r2SCAN with HSE06 band edges predicts that interstitial Fe (Fe_i) in 4H-carborundum (dopant-favourable growth limit, μ_Fe − μ_Fe(elemental) = -0.1 eV) (remark: a lower state may be missing; not checked against measurements) has an E_f(q = +2, EF = E_VBM) of 2.61 eV, an E_f(q = +1, EF = E_VBM) of 3.92 eV, an E_f(q = 0, EF = E_VBM) of 5.61 eV, an E_f(q = -1, EF = E_VBM) of 8.05 eV, an E_f(q = -2, EF = E_VBM) of 10.80 eV and a defect formation enthalpy with the Fermi energy at midgap of 5.49 eV.
r2SCAN-D4//ωB97X-D3(BJ) predicts that the gas-phase ion-pair dissociation e⁻ + SiH3(OH) → SiH2(OH)⁺ + H⁻ + e⁻ (remark: not checked against measurements) has a thermochemical reaction threshold ΔE(0 K) of 10.52 eV.